Compound & Space group & Theory & Result \\
\hline
perovskite samarium nickelate & Pnma, #62 & r²SCAN & mean Ni spin magnetic moment including the spin polarization it induces 1 Bohr magnetons \\
MgNiO2 & I41/amd, #141 & r²SCAN & mean Ni spin magnetic moment including the spin polarization it induces 1.87 Bohr magnetons \\
LiTlNbCl6 & P-31c, #163 & r²SCAN+rVV10 & mean Nb spin magnetic moment including the spin polarization it induces 1 Bohr magnetons \\
europium(III) iodide & Cmcm, #63 & r²SCAN+U & mean Eu spin magnetic moment including the spin polarization it induces 6.26 Bohr magnetons \\